Simulation summary

## splitting of CHCHCHCC* into CHCHCC* and CH* on the Ni₂Al₃(10-11) surface with aluminum as the outermost layer
RPBE//rev-vdW-DF2 results
remark: not checked against measurements
reaction energy (each species adsorbed separately): -0.55 eV

## α-cristobalite SiO2(101) with 4.9 single silanols per nm², reaction O-H* + BCl3 + NMe3 → O-BCl2* + NMe3·HCl (first ligand exchange), 1.63 nm² cell
RPBE//r2SCAN+rVV10 results
remark: not checked against measurements; other bonds change too
reaction energy (from the separated reactants to the separated products): -0.79 eV
reaction energy (from the separated reactants to the adsorbed products, before desorption): -1.25 eV
desorption energy of the gaseous product: 0.46 eV

## CH₃NH(ads) → CH₃(ads) + NH(ads) on mixed-terminated (Al/Ru) RuAl(110)
rev-vdW-DF2 results
remark: not checked against measurements
reaction energy (each species adsorbed separately): -0.57 eV

## cleavage of N₂H₄* into NH₂NH* and H* on the (10-15) face of ruthenium predosed with 2.4 Me-amd per square nanometre, 1.69 nm² cell, Me-amd: N,N'-dimethylacetamidinate
optB88-vdW//rev-vdW-DF2 results
remark: not checked against measurements
reaction energy (each species adsorbed separately): -0.11 eV

## amorphous Hf₂Si₂O₅N₂ network, reaction Si-N + HCl → Si-Cl + H-N of one molecule with one Si-N bond, for one typical Si–N bond of length 1.72 Å, Si bound to 2 O and 2 N, departing N bound to 3 Si, Si–N–Si angles of 109° and 128° to this bond
rev-vdW-DF2 on r2SCAN+rVV10 geometries results
remark: the same calculation in r2SCAN+rVV10 missed its lab check on reaction energies; a learned potential made the glass; other bonds change too; the search is unsure in glasses with a metal; the attacked bond doesn't fully break
reaction energy (from the free gas and the empty glass, negative if favourable): 0.77 eV

## transfer of one chlorine atom from CoCl₂* to the surface, leaving CoCl*, on I-modified CoSi(100) (Co/Si-terminated, 5.1 preadsorbed I/nm²), lateral cell area: 1.17 nm²
r2SCAN+rVV10//rev-vdW-DF2 results
remark: this method puts whole depositions too far uphill; the energy of spin polarization is rev-vdW-DF2's; the layer rearranges into a higher form than its reference, and a lower one may exist; the search may have missed a lower arrangement of the layer; the slab's lower magnetic state isn't used
reaction energy (each species adsorbed separately): 0.09 eV

## the reaction SiF3* → SiF2* + F* on Ir(100)
RPBE//rev-vdW-DF2 results
remark: not checked against measurements
reaction energy (each species adsorbed separately): 0.89 eV

## reaction Al(CH3CH(CH2)CH3)F2* → Al(CH3CH(CH2)CH3)F* + F* on Al-terminated D023-ZrAl3(110)
optB88-vdW//rev-vdW-DF2 results
remark: this method puts whole depositions too far uphill
reaction energy (each species adsorbed separately): 0.27 eV